DFT results

According to r2SCAN+rVV10, the reaction Mg-O + HF → Mg-F + H-O of one molecule with one Mg-O bond in a-MgSiO3 (at one 2.03 Å bond picked for a low transition state, with the attacked Mg bonded to 5 O, and the leaving O to 1 Si and 2 Mg at angles of 132° and 134° to the bond, in the product) (remark: a learned potential made the glass; other bonds change too; the molecule falls apart with no barrier; the attacked bond doesn't fully break) has a distance between the attacked Mg and the leaving O of 2.41 Å, a distance of the molecule's fluorine atom from the attacked magnesium atom of 2.02 Å, a r(F_mol···H_transferred) of 1.54 Å and an O(leaving)–H(transferred) distance of 1.00 Å.
According to HSE06 hybrid DFT, polar orthorhombic (Pca21) Hf0.5Zr0.5O2 with Sr on 9.38% of the cation sites and compensating vacancies on 4.69% of the O sites (0 GPa, Zr15Hf14Sr3O61 quasirandom supercell, single configuration, single domain, 1-axis on the long axis, 3-axis on the polarization vector as defined from cubic fluorite) (remark: not checked against measurements) has an elastic modulus C44 of 73 GPa, an elastic modulus C55 of 54 GPa and an elastic modulus C66 of 82 GPa.
At the rev-vdW-DF2//r2SCAN+rVV10 level, the reaction PH3(g) + H* → PH2* + H2(g) (exchange with a surface group; the two bonds swap partners) at a surface Si atom on H-covered Si(001)-2×1, with one Ge atom just under the site (2.36 nm² cell) (remark: not checked against measurements) shows a barrier height referenced to the adsorbed state of 2.02 eV, an apparent activation energy (TS relative to the separated reactants) of 1.81 eV, a reverse barrier from the adsorbed products of 2.16 eV and a ΔE‡_overall, largest rise from any state to a subsequent one, desorption step included of 2.02 eV.
At the r2SCAN meta-GGA level, substitutional F at the O site in a-InGaZnO with In:Ga:Zn = 5:1:6 (at an O site with original In–O bond lengths of 2.14, 2.20 and 2.21 Å, E_F at the CBM, referenced to ½F2 and ½O2) (remark: a learned potential made the glass; not checked against measurements; one site in one model) shows a defect formation energy, q = +1 of -1.82 eV.
According to PBE0-D3(BJ)//ωB97X-D3(BJ), the gas-phase dissociative electron attachment e⁻ + Mg(allyl)2 → Mg(allyl) + allyl⁻ (remark: not checked against measurements) has a thermodynamic threshold energy at 0 K of 1.67 eV.
At the r2SCAN meta-GGA level, Mn on Hf's site in HfZrO4 (Pc) (an ordered alloy, in its lowest form at each charge) (remark: the supercell may bias an open shell's anisotropy; not checked against measurements) shows a change in formation energy per unit tensile biaxial strain in the (001) plane for charge state -2 with the Fermi level at the valence band maximum of -49 meV/% and a dE^f/dε under [100] uniaxial tension, charge state -2, E_F = E_V of 26 meV/%.
At the binary-encounter-Bethe (BEB) theory on Hartree-Fock orbitals with an ωB97M-V threshold level, gaseous RhCp(CO)(PH3) (name: carbonyl(cyclopentadienyl)(phosphine)rhodium) (remark: not checked against measurements; Hartree-Fock's electronic state may differ from DFT's) shows a maximum of the total ionization cross section σ_ion(E) for electron collisions of 23.2 Å² and an electron energy at which the ionization cross section peaks of 76 eV.
According to r2SCAN ΔSCF on r2SCAN+rVV10 geometries, a C atom (in C5H5Mg; bonded to H, 2 C and Mg; one of 5 alike) of reacted MgCp2 (split into C5H5Mg (on Al and Ru) and C5H5 (on Ru)) on clean RuAl(110) (adsorbed at a surface density of 1.00 × 10¹⁴ per cm²) (remark: not checked against measurements; other products may be lower) has an initial-state part of the C 1s shift (relative to C bonded to H, 2 C and Mg in gaseous MgCp2, after adding the adsorbate-free surface's work function) of 0.69 eV.
According to HSE06 hybrid DFT, Y_{Hf} in monoclinic hafnium dioxide (P21/c) (defect charge of -1) has a d(Y–O) for the 2 closest O atoms of 2.15 Å, a k_stretch(Y–O) for the 2 nearest O atoms of 6.5 eV/Å², a distance between Y and its 3rd closest O neighbor of 2.23 Å, a k_stretch(Y–O) for the 3rd nearest O of 4.8 eV/Å², an Y–O distance (4th nearest O atom) of 2.26 Å and a spring constant along the line from yttrium to the 4th closest oxygen atom of 3.4 eV/Å².
According to rev-vdW-DF2, gaseous Al(tBu)3 (from the crystal with space group P21/c, 8 formula units per primitive cell, an ordered model of a disordered crystal) has a μ of 0.14 D and an Al-C bond length (avg.) of 2.017 Å.
At the rev-vdW-DF2 level, Ni(iPr-amd)2 adsorbed on Ni-terminated δ-Ni2Si(100) (axes b < a < c) (iPr-amd: N,N'-diisopropylacetamidinate) shows an adsorption-induced change in zero-point energy of 0.02 eV, a net Bader charge of the adsorbate of 0.01 e, a work function change upon adsorption at one adsorbate per 1.57 nm² of -1.47 eV and a highest harmonic wavenumber of the adsorbate of 3050 cm^-1.
At the B2GP-PLYP-D3(BJ)//ωB97X-D3(BJ) level, the gas-phase dissociative ionization e⁻ + MoCl5(NMe3) → MoCl5 + NMe3⁺ + 2 e⁻ (remark: not checked against measurements) shows a thermodynamic threshold energy at 0 K of 8.72 eV.
According to HSE06-D3//r2SCAN+rVV10, atomic N adsorbed on β-Si3N4(0001) with 6.0 NH2 and 6.0 NH per nm² (coverage 0.67 per nm²) (remark: not checked against measurements; at best metastable, as a reacted form is lower in r2SCAN+rVV10; a bond of the surface opens) has an electronic adsorption energy ΔE_ads, exothermic negative of -1.40 eV and an adsorption energy E_ads, with ½ E(N2) as the adsorbate reference of 3.50 eV.
At the ωB97M-V/C-PCM//B3LYP-D4 level, hydrolytic cleavage of the silicon–nitrogen bond of the SiCN model compound Si(NH2)3-NHSi(CH3)3 facilitated by aqueous H3PO4 (associative attack at 1 molar etchant, with 3 more water molecules included explicitly) (remark: this method missed its lab check; the change with temperature is unreliable; the vibrations don't confirm a saddle; probably overstates the barrier, as another protonated group would leave first; ωB97M-V's Si-N barriers are far below those from measured etch rates) shows a log10 of the per-bond transition state theory rate in s⁻¹ at 80 °C in 1 M etchant of -0.2 and a log10 of the per-bond transition state theory rate in s⁻¹ at 160 °C in 1 M etchant of 2.3.
At the r2SCAN meta-GGA level, thallium monosulfide (R-3m) (remark: without dispersion, so weakly bound layers or chains may lie too far apart) shows a lattice parameter a (hexagonal setting) of 3.998 Å and a c (hexagonal axes) of 21.923 Å.
According to rev-vdW-DF2, the loss of one H atom from adsorbed C2H6 to the Si/Ti-terminated Ti5Si3(0001) surface, leaving C2H5* and H* (remark: not checked against measurements; the program warned about an electronic state) has a ΔE_rxn (species adsorbed separately) of -1.90 eV.
According to CCSD(T)//ωB97X-D3(BJ), the gas-phase ligand-exchange reaction GaF3 + AlH3 → GaHF2 + AlH2F (remark: not checked against measurements) has a ΔH of reaction at 298 K of -136.0 kJ/mol.
According to HSE06 on r2SCAN+rVV10 geometries, antipolar orthorhombic (Pbca) Hf0.5Zr0.5O2 with Sr on 3.12% of the cation sites and compensating vacancies on 1.56% of the O sites (stress-free, one quasi-random Zr16Hf15SrO63 cell) (remark: not checked against measurements) has a computed energy band gap (counting any defect levels) of 5.60 eV.
At the r2SCAN+rVV10 level, ferroelectric t-PbZr0.5Ti0.5O3(001) (P4mm) between (001)-oriented copper plates with no voltage across them (17 cation planes thick, ending in (Zr,Ti)O2, ordered alloy, fcc Cu strained to fit the film, abrupt single-domain model, planes counted from the interface that the polarization points away from) (remark: not checked against measurements) shows a DOS(E_F) of cation plane 1 of 0.030 per eV per cation, a DOS(E_F) of cation plane 2 of 0.0071 per eV per cation, a DOS(E_F) of cation plane 3 of 0.0022 per eV per cation, a DOS(E_F) of cation plane 4 of 0.00013 per eV per cation, a DOS(E_F) of cation plane 5 of 7.5e-05 per eV per cation and a DOS(E_F) of cation plane 6 of 4.4e-06 per eV per cation.
At the HSE06-D3(BJ)//r2SCAN+rVV10 level, the etch reaction NiCl2(s) + 2 iPrOH(g) → Ni(OiPr)2(g) + 2 HCl(g) of NiCl2 (bulk) (R-3m) (remark: only r2SCAN+rVV10 has a lab check's verdict) shows an overall reaction energy per atom removed of 4.05 eV.
At the RPBE level, Si(ads) on the CrB-type CaSi(110) surface (Ca termination) (ideal surface with the energetically preferred termination) (remark: the same calculation in r2SCAN missed its lab check on pure metals' adatoms; its lowest form is Si vacancy plus 2 × Si adatom; a lower path may exist; uses lower magnetic states in which it wasn't relaxed; this ideal face wouldn't be stable in equilibrium) shows a migration barrier across [001] of 1.26 eV and a saddle-point energy for migration across [001] relative to the path's lowest metastable state of 1.16 eV.
According to rev-vdW-DF2, a single Mg adatom on Si(111), with one CH3 on each top Si atom (remark: the same calculation in r2SCAN+rVV10 missed its lab check on metal adatoms) has an E_ads (vs. isolated atom, negative = bound) of -0.121 eV.
According to r2SCAN+rVV10, the reaction C4H9S* + H2 → BuSH + H* at a full inhibitor layer of butanethiol (bound by BuSH + OH* → C4H9S* + H2O; 2.7 per nm²) on a-TiO2 (4.1 OH/nm²) (1.46 nm² of surface per supercell) (remark: this method missed its lab check on layers' densities and losses; one patch of a glass that a learned potential made) has a surface reaction barrier starting from the adsorbed state of 0.95 eV, an apparent barrier (transition state vs. separated reactants) of 0.85 eV, an energy change of reaction from isolated reactants to adsorbed products of 0.73 eV, a ΔE_rxn (separated reactants → separated products) of 1.77 eV and a reaction energy for desorption of the gaseous product of 1.04 eV.
According to r2SCAN on r2SCAN+rVV10 geometries, the reaction Si-O + H2O → Si-OH + H-O of one molecule with one Si-O bond in amorphous SiOC (9 at.% C, no H, modeled as Si42C10O64) (for one representative 1.63 Å Si–O bond, attacked Si coordinated by 4 O, leaving O by 2 Si, Si–O–Si angle 134°) (remark: barely checked against measurements; the glass is a bond-switching model; probably about 0.2 eV too low, to judge by coupled cluster on molecules; the attacked bond doesn't fully break) has a TS energy (relative to the isolated molecule and bare glass) of 1.47 eV and a reaction barrier measured from the molecule's most stable state beside the bond of 1.42 eV.